Calculated properties

DD-RSH-CAM with spin-orbit coupling run on orthorhombic PbSn2S5 (Pnma) finished: calculated band gap = 1.3 eV
DFT (PBEsol) run on cubic HfTi2Mo (F-43m) finished: calculated band gap = 0.0 eV
HSE06 hybrid DFT run on rhombohedral RbPbF3 (R3c) finished: calculated band gap = 5.2 eV
HSE06 hybrid DFT run on monoclinic ThSiO4 (P2_1/c) finished: calculated band gap = 6.9 eV